DFT results

scalar-relativistic r2SCAN predicts that a single gas-phase pair of neutral O and La atoms (lowest-lying electronic state obtained) has an energy of the second-lowest electron configuration found relative to the lowest at r = 0.25 Å of 0.87 eV, an energy of the second-lowest electron configuration found relative to the lowest at r = 0.4 Å of 0.08 eV, an energy of the second-lowest electron configuration found relative to the lowest at r = 0.45 Å of 0.91 eV, an energy of the second-lowest electron configuration found relative to the lowest at r = 0.5 Å of 0.04 eV, an energy of the second-lowest electron configuration found relative to the lowest at r = 0.6 Å of 0.17 eV and an energy of the second-lowest electron configuration found relative to the lowest at r = 0.8 Å of 0.24 eV.